DFT results

1. H-terminated Si(100)-(2×1) with one H per dimer atom, reaction Si-H* + InCp → Si-In* + CpH (ligand exchange on a hydrogen-ended surface), 1.18 nm² supercell: r2SCAN+rVV10 ZPE correction to the activation energy relative to the adsorbed state -0.07 eV, zero-point energy correction to the transition-state energy relative to the separated reactants -0.07 eV, vibrational zero-point contribution to the adsorption energy ΔE_ads in the pre-reaction complex 0.00 eV, ZPE correction to the reaction energy from separated reactants to separated products 0.06 eV